First-principles data

Q: What does r2SCAN meta-GGA give for Ge2SbTeTi2 in #51?
A: The E_form is -0.52 eV atom⁻¹.

Task: estimate the r2SCAN+rVV10 result for IPbTeTl in #36.
Answer: E_form -0.57 eV atom⁻¹

Q: What does r2SCAN meta-GGA give for anatase-type O2Sn?
A: The E_form is -1.78 eV atom⁻¹.
When O2Sn (rutile, P42/mnm) is measured, the formation enthalpy is -2.006 eV/atom.

Task: estimate the r2SCAN meta-GGA result for As2CdMg2 in #156.
Answer: E_form -0.56 eV atom⁻¹

Task: estimate the r2SCAN+rVV10 result for LuTe6Y in #38.
Answer: E_form -1.01 eV atom⁻¹

Q: What does r2SCAN meta-GGA give for VSiAs in I4/mmm?
A: The E_form is -0.28 eV atom⁻¹.

Q: What does r2SCAN meta-GGA give for NbPd2 in #71?
A: The E_form is -0.44 eV atom⁻¹.

Q: What does r2SCAN meta-GGA give for SrCdSbH in P4/nmm?
A: The E_form is -0.66 eV atom⁻¹.

Q: What does r2SCAN meta-GGA give for millerite (NiS) in #160?
A: The E_form is -0.45 eV atom⁻¹.
Experiment gives NiS (R3m) a formation enthalpy of -82 kJ/mol, or -0.425 eV/atom (millerite, 298.15 K).

Q: What does HSE06 hybrid DFT give for CaN2Zn2 in #164?
A: The E_form is -0.40 eV atom⁻¹.

Q: What does r2SCAN+rVV10 give for KLi3Nb4O12 in #146?
A: The E_form is -2.80 eV atom⁻¹.

Q: What does r2SCAN+rVV10 give for NaCl-type CHf?
A: The E_form is -1.12 eV atom⁻¹.
When it is measured, the formation enthalpy is -226 kJ/mol (298 K).